{"compound": "amorphous ZrSiO4", "system": "reaction Zr-O + NH3 → Zr-NH2 + H-O of one molecule with one Zr-O bond, at one 2.24 Å bond picked as typical, with the attacked Zr bonded to 6 O, and the leaving O to 1 Si and 2 Zr at angles of 106° and 129° to the bond", "method": "transition-state theory on r2SCAN+rVV10", "remark": "not checked against measurements; a learned potential made the glass; other bonds change too; the search is unsure in glasses with a metal; includes the molecule's move from another atom, where it may react more easily; the attacked bond doesn't fully break; no tunnelling or back reaction", "log10 of the rate constant in s⁻¹ (once the molecule is beside the bond, 400 °C)": -14.5, "log10 of the rate constant in s⁻¹ (once the molecule is beside the bond, 900 °C)": -3.3}
{"compound": "gaseous Ir(MeCp)2", "system": "name: bis(methylcyclopentadienyl)iridium", "method": "binary-encounter-Bethe (BEB) theory on G0W0 levels//ωB97X-D3(BJ)", "remark": "not checked against measurements", "peak total electron-impact ionization cross section [Å²]": 40.5, "electron energy at the peak of the ionization cross section [eV]": 68}
{"compound": "bare Rh(111) slab", "system": "surface Rh atom (bonded to H and 9 Rh, and to N of the adsorbate; 0.1 Å above the adsorbate-free surface's top heavy atom) beside the adsorbed product of the step NH2* → NH* + H* (earlier: NH2 is adsorbed alone), surface concentration Γ = 1.01 nm⁻²", "method": "RPBE ΔSCF on r2SCAN+rVV10 geometries", "remark": "the product may have lower forms", "core-level Rh 3d5/2 binding energy (from the Fermi level, calibrated to one measured line) [eV]": 307.17, "core-level Rh 3d5/2 binding-energy shift (relative to the substrate's own line) [eV]": -0.05}
{"compound": "amorphous In-Ga-Zn oxide (In:Ga:Zn = 4:2:3)", "system": "O atom (neighbours In at 2.11 Å (which has 5 O), In at 2.11 Å (5 O), In at 2.12 Å (5 O); 2.59 Å from the defect) at an O vacancy (charge +2; the missing O was bonded to 4 In; nearest metals In at 2.3 Å, In at 2.5 Å, In at 2.6 Å, Zn at 3.2 Å and In at 3.4 Å)", "method": "r2SCAN ΔSCF", "remark": "not checked against measurements; a learned potential made the glass; without the cell's charged background, about 0.2 eV higher per unit of positive charge", "core-level O 1s binding-energy shift (relative to its element's mean in the defect-free film) [eV]": -0.22}
{"compound": "amorphous indium zinc oxide with an atomic In:Zn ratio of 2:1", "system": "O atom (bonded to 3 In and 1 Zn; 2.59 Å from the defect) at interstitial H (charge +1; as a hydroxyl; nearest metals Zn at 2.4 Å, In at 2.8 Å, In at 2.8 Å, In at 2.9 Å and In at 3.2 Å)", "method": "LAK on r2SCAN geometries", "remark": "such values missed their lab check; a learned potential made the glass", "quadrupole coupling C_Q of ¹⁷O [MHz]": 3.37}
{"compound": "alpha-quartz SiO2", "space_group": "P3221", "system": "Hf_Si–S_O complex, charge 0, atom: Hf with 3 O at 1.92 Å and 1 S at 2.37 Å, part of the defect", "method": "PBEsol ΔSCF on r2SCAN geometries", "remark": "such values missed their lab check, which had only other elements; the frozen core may make Hf's shifts 10 to 20% too large", "core-level Hf 4f binding-energy shift (relative to Hf on Si's site at charge 0) [eV]": -0.18}
{"compound": "diamond cubic Si", "system": "Ni_Si center, net charge: -1, unpaired electrons: 1, free-carrier scattering omitted", "method": "HSE06 (partly with r2SCAN force constants) + T-matrix and Boltzmann transport", "remark": "the same calculation in r2SCAN missed its lab check on dopants that give free carriers; leaves out scattering by the defect's spin or reorientation; rough, as its electronic state depends on the k-points", "lattice thermal conductivity at 300 K (1e17 defects/cm³) [W/(m K)]": 170, "lattice thermal conductivity at 300 K (1e18 defects/cm³) [W/(m K)]": 150, "lattice thermal conductivity at 300 K (1e19 defects/cm³) [W/(m K)]": 96.6, "lattice thermal conductivity at 300 K (1e20 defects/cm³) [W/(m K)]": 35.2}
{"compound": "RhSi", "space_group": "Pnma", "system": "Ti diffusing by the vacancy mechanism, Rh sublattice, paired with V_Rh, lattice parameters b < a < c", "method": "DFT (r2SCAN)", "remark": "this method missed its lab check; an upper bound", "activation energy of diffusion at a fixed vacancy concentration [eV]": 2.57}
{"compound": "AlBr3* → AlBr2* + Br* over the clean Al-terminated D023-ZrAl3(110) surface", "method": "optB88-vdW//rev-vdW-DF2", "remark": "this method puts whole depositions too far uphill", "reaction energy (each species adsorbed separately) [eV]": -0.11}
{"compound": "cyclo[CCCH2CH2CCH(O)CH2CH2] adsorbed on Ir(100)", "method": "rev-vdW-DF2", "net Bader charge on the adsorbate [e]": -0.86, "work function change on adsorption (one adsorbate per 1.19 nm²) [eV]": -1.17, "highest harmonic wavenumber of the adsorbate [cm-1]": 2992}
{"compound": "single Ni adatom on Ni(111) with the in-plane lattice expanded by 3% in both directions", "method": "r2SCAN+rVV10", "remark": "not checked against measurements", "hopping diffusion barrier in the easiest direction [eV]": 0.089}
{"compound": "second transition state in the aqueous cleavage of the B-N bond of B(NH2)2-NHB(NH2)2 (a cluster model of boron nitride) by H3PO4", "system": "3 further explicit waters, etchant at 1 mol/L, associative path; at this point: H transfer", "method": "B3LYP-D4/C-PCM", "B-N distance (bond to the leaving group) [Å]": 1.535, "magnitude of the imaginary frequency [cm-1]": 960}
{"compound": "the gas-phase protolysis Ga(CH3)2(OH) + H2O → Ga(CH3)(OH)2 + CH4", "method": "ωB97M-V//ωB97X-D3(BJ)", "remark": "this method missed its lab check on activation energies", "activation enthalpy at 298 K (from separated reactants, singlet path) [kJ/mol]": 54.5}
{"compound": "HfZrO4", "space_group": "Pc", "system": "Mg_Hf–H_i complex, overall spin moment 0 μB when the defect charge is +1, 1 μB when it is 0", "method": "hybrid DFT (HSE06)", "remark": "one charge is never the lowest (negative U); from an extrapolated curve; such values missed their lab check", "relaxation energy (charge +1, from the geometry of charge 0) [eV]": 3.16, "relaxation energy (charge 0, from the geometry of charge +1) [eV]": 4.29}
{"compound": "monoclinic HfO2", "space_group": "P21/c", "system": "C on O's site next to Sn on Hf's site, on the O site with 3 Hf neighbours at a mean 2.08 Å, net spin 1 μB at charge +1 and 2 μB at charge 0", "method": "DD-r2SCAN", "remark": "one charge is never the lowest (negative U); the spin is unsure; one vibration describes it poorly; such values missed their lab check", "Huang Rhys factor (charge +1, from the geometry of charge 0)": 28, "effective phonon energy (charge +1, along the +1/0 configuration coordinate) [meV]": 84, "effective phonon energy (charge 0, along the +1/0 configuration coordinate) [meV]": 37}
{"compound": "the gas-phase dissociation GeH3(hmds)⁻ → GeH2(hmds)⁻ + H", "system": "hmds: bis(trimethylsilyl)amido", "method": "ωB97M-V//ωB97X-D3(BJ)", "remark": "not checked against measurements; the ion is at best metastable", "dissociation energy at 0 K [eV]": 0.97}
{"compound": "MoSi2", "space_group": "I4/mmm", "system": "cleavage through a sheet of Ni on Mo sites in the (001) plane, C11b structure, 2.44 Ni per nm² or 1 per 4 primitive cells of the plane, neutral cell, cut between atomic planes 1.33 Å apart, with Si outermost on both sides", "method": "DFT (r2SCAN)", "traction (at a rigid opening of 0.25 Å) [GPa]": 25.4, "traction (at a rigid opening of 0.45 Å) [GPa]": 31.5, "traction (at a rigid opening of 0.54 Å) [GPa]": 32.0, "traction (at a rigid opening of 0.65 Å) [GPa]": 31.3, "traction (at a rigid opening of 0.9 Å) [GPa]": 27.0, "traction (at a rigid opening of 1.4 Å) [GPa]": 14.5}
{"compound": "an In dangling bond (backed by two P and one O) with added Cl near the interface of Al2O3 on In-terminated InP(001)", "system": "0.3 Å into the InP from interface 2, the lower cation-terminated (001) face of InP against Al2O3", "method": "DFT (r2SCAN)", "remark": "one site in one model; shallow levels aren't counted; a lower structure may be missing; the passivant also bonds to other atoms", "stable charge across the gap of InP [e]": 0.00}
{"compound": "beta-Si3N4", "space_group": "P63/m", "system": "C on Si's site next to Hf on Si's site, net spin 1 μB at charge +1 and 0 μB at charge 0, in a metastable form at charge 0", "method": "hybrid DFT (HSE06)", "mass-weighted displacement ΔQ between the charge states (+1/0) [amu^½ Å]": 2.06, "largest displacement of an atom between the charge states (+1/0) [Å]": 0.23}
{"compound": "Si–N bond cleavage in the silicon nitride cluster model Si(NH2)(OH)2-N(SiH3)2 by HF with H3PO4 in aqueous solution", "system": "associative reaction path, 1 M etchant as a preformed complex, 3 added explicit waters", "method": "r2SCAN-D4/SMD//B3LYP-D4", "remark": "this method missed its lab check", "Gibbs energy of the reactant complex relative to the separated reactants (25 °C) [kJ/mol]": -25.3, "Gibbs energy of the first transition state relative to the separated reactants (Si-F forms and H transfer, 25 °C) [kJ/mol]": -8.1, "Gibbs energy of the first intermediate relative to the separated reactants (adduct, 25 °C) [kJ/mol]": -37.2, "Gibbs energy of the second transition state relative to the separated reactants (H transfer, 25 °C) [kJ/mol]": -31.2, "Gibbs energy of the second intermediate relative to the separated reactants (adduct, 25 °C) [kJ/mol]": -30.0, "Gibbs energy of the third transition state relative to the separated reactants (Si-N breaks, 25 °C) [kJ/mol]": -16.5}
{"compound": "subsurface N interstitial in NiAl(110) (Al/Ni termination)", "system": "4 N adatoms per cell (5.7 nm⁻²), the most weakly bound one moved to its preferred site between 2.15 and 4.3 Å deep while the rest remain adsorbed", "method": "rev-vdW-DF2", "largest displacement of a host atom (in the cell, from all its N atoms together) [Å]": 0.88, "strain energy of the host lattice (in the cell, from all its N atoms together) [eV]": 2.85}
{"compound": "4H-SiC", "system": "C_Si–Cl_C complex, 4H polytype, charge +2, spin 1/2, on the hexagonal site of Si and the quasi-cubic site of C, about Cs symmetry, nucleus: Si with 4 C at 1.88 to 1.94 Å, 3.06 Å from the atom with the most spin, mean of 2 alike", "method": "r2SCAN on HSE06 geometries", "remark": "the isotropic part lacks core polarization", "isotropic ²⁹Si hyperfine coupling a [MHz]": -32.6, "axial ²⁹Si hyperfine coupling b (A∥ = a + 2b) [MHz]": -1.96}
{"compound": "non-polar orthorhombic (Pbcn) Hf0.5Zr0.5O2 with Zn on 3.12% of the cation sites and W on 3.12% of the cation sites", "system": "stress-free, one quasi-random Hf15Zr15ZnWO64 cell", "method": "r2SCAN+rVV10", "effective coordination number of Zn": 5.5, "mean bond length of Zn [Å]": 2.103, "effective coordination number of Hf": 5.7, "mean bond length of Hf [Å]": 2.076, "effective coordination number of Zr": 5.7, "mean bond length of Zr [Å]": 2.094}
{"compound": "2H-MoS2", "space_group": "P63/mmc", "system": "Ti_Mo–V_S complex, 2H structure, lattice parameters fixed at measured values, net charge -2", "method": "DFT (r2SCAN)", "remark": "such values missed their lab check, which had only other elements", "initial-state S 2p binding-energy shift from the perfect crystal (mean over 2 atoms 4.0 Å from the defect's centre) [eV]": -0.74, "initial-state Mo 3d binding-energy shift from the perfect crystal (mean over 2 atoms 4.1 Å from the defect's centre) [eV]": -0.91}
{"compound": "InF3(01-12)", "system": "ligand transfer F* + SiCl3(CH3) → Cl* + SiFCl2(CH3), which hands Cl to a top In atom (originally bonded to 6 F), 1.17 nm² cell", "method": "rev-vdW-DF2//r2SCAN+rVV10", "remark": "not checked against measurements", "energy of the most strongly bound state found (relative to the separated reactants) [eV]": -1.23, "reaction energy (from the most strongly bound state found to the separated products) [eV]": 0.42}
{"compound": "adsorbate-free GaAs(110)", "system": "etch step *Ga + *AsH2 + HBr(g) → *Ga-Br + AsH3(g) (HBr turning AsH2 into AsH3; once the site has reacted with 2 HBr), periodic slab with a lateral area of 1.35 nm²", "method": "rev-vdW-DF2//r2SCAN+rVV10", "remark": "not checked against measurements; a better way to the gas may need less; the barrier may be largely the molecule's release from another site", "overall barrier (largest rise from any state to a later one, desorption included) [eV]": 0.84}
{"compound": "Ti", "space_group": "P63/mmc", "system": "free-standing 0.45 nm thick (10-11) film, 4 atomic layers, both faces Ti-terminated and cut 0.37 Å above the next layer", "method": "RPBE on rescaled r2SCAN geometries", "remark": "not checked against measurements", "excess energy over the bulk crystal (0 K) [eV/atom]": 0.778, "excess energy per nominal surface area (0 K) [J/m²]": 1.57}
{"compound": "amorphous indium gallium oxide with an atomic In:Ga ratio of 1:2", "system": "O atom (neighbours Ga at 1.85 Å (which has 4 O), Ga at 1.89 Å (5 O), Ga at 1.94 Å (5 O); 2.37 Å from the defect) at an O vacancy with one H 4.3 Å away (charge +1; as H on metal; the missing O was bonded to 1 In and 2 Ga; the metals nearest to the vacant site are Ga at 1.9 Å, In at 2.0 Å, Ga at 2.3 Å, In at 2.9 Å and Ga at 3.5 Å)", "method": "HSE06 on r2SCAN geometries", "remark": "such values missed their lab check; a learned potential made the glass", "quadrupole coupling C_Q of ¹⁷O [MHz]": 5.75, "field-gradient asymmetry η": 0.37}
{"compound": "Si on Ga's site with added H near the interface of pseudomorphic Al0.25Ga0.75N on GaN(0001)", "system": "4.2 Å into the Al0.25Ga0.75N from interface 1, the Ga face, (0001), of GaN against Al0.25Ga0.75N", "method": "DFT (r2SCAN)", "remark": "one site in one model; the passivant doesn't stay bonded at the defect; its depth differs with its charge; not checked against measurements", "binding energy (positive if bound) relative to a free H atom (Fermi level at the VBM of GaN) [eV]": 2.29, "binding energy (positive if bound) relative to a free H atom (Fermi level at mid-gap of GaN) [eV]": 1.10}
{"compound": "CF3CHCHC(CF3)O adsorbate on Al/Cu-terminated θ-phase CuAl2(101)", "method": "detailed balance with unit sticking on RPBE//rev-vdW-DF2", "remark": "the same calculation in rev-vdW-DF2 missed its lab check on binding energies; the surface itself rearranges", "log10 of the desorption rate constant in s⁻¹ (200 °C)": 8.6, "log10 of the desorption rate constant in s⁻¹ (300 °C)": 10.4, "log10 of the desorption rate constant in s⁻¹ (400 °C)": 11.6}
{"compound": "ZrSi2", "space_group": "Cmcm", "system": "freestanding 1.1 nm thick membrane with (001) surface orientation, made, thickness of 6 atomic planes", "method": "DFT (r2SCAN)", "density of states at the Fermi level [states/(eV atom)]": 0.223}
{"compound": "6-atom Sb cluster on TiN(111) capped by 1 ML F occupying the N sites of the following layer", "system": "most stable structure located, not reacted with the substrate", "method": "RPBE", "remark": "the same calculation in r2SCAN+rVV10 missed its lab check; an idealized termination", "binding energy per atom against free atoms (positive if bound) [eV]": 2.06, "energy to split into adsorbed clusters of 4 and 2 atoms [eV]": 0.94, "energy to split into adsorbed clusters of 3 and 3 atoms [eV]": 2.44}